{"compound": "Sc3CdC", "space_group": "Pm-3m", "method": "r²SCAN", "E_form [eV/atom]": -0.6}
{"compound": "Be2SnGeP4", "space_group": "Pmn2_1", "method": "r²SCAN", "E_form [eV/atom]": -0.3}